Q: What does r2SCAN+rVV10 give for the (02-21) surface of Ag4Sn3Se8 (R-3m)?
A: The surface energy is 0.47 J/m2.

Q: What does HSE give for the potassium lithium tantalum oxide KLi<sub>6</sub>TaO<sub>6</sub> (R-3m, No. 166) (remark: without LO-TO splitting)?
A: The highest zone-center phonon frequency is 745 cm-1.